Computed values

Compound; Space group; Theory; Remark; Enthalpy of formation [eV atom⁻¹]
Pt4GeSi; No. 187; LDA; doubtful: it includes the strain energy of another functional's geometry; -0.32
GeSiO4; No. 20; r²SCAN; -; -2.37